Computed values

[r2SCAN+rVV10] amorphous SiO2 with 4.1 OH per nm², etch step (*O)3SiCl + HF(g) → (*O)2SiClF + *OH (HF breaking the Si-O back bond), at the Si that starts bonded to O at 1.61, O at 1.63, O at 1.64 and Cl at 2.01 Å, whose 1.64 Å bond breaks, 1.45 nm² cell (remark: not checked against measurements; one patch of a glass that a learned potential made; one site of one small amorphous model; the surface is metastable, as it has a lower form): pre-reaction adsorption energy (negative = favorable) = -0.68 eV, product energy minus the sum of the isolated reactant energies = -1.29 eV, ΔEr for the best of the sites examined (separated reactants to product) = -1.67 eV
[HSE06-D3(BJ)//r2SCAN+rVV10] Si(100)(2×1)-Cl, one Cl atop each dimer atom, etch step Cl2(g) → Cl (held as an anion, near the surface but with no covalent bond to it) + Cl (on the site's own Si and its neighbour Ge), with the surface's Si-Ge (the named bond) parted (the first reaction of Cl2 near the Si-Ge dimer bond of (*Ge)2(*GeCl)SiCl; Ge in place of three of the site's Si neighbours), lateral cell area of 1.18 nm² (remark: not checked against measurements): pre-reaction adsorption energy, negative for a bound state = -0.21 eV, reaction energy with the separated reactants as the zero of energy = 0.07 eV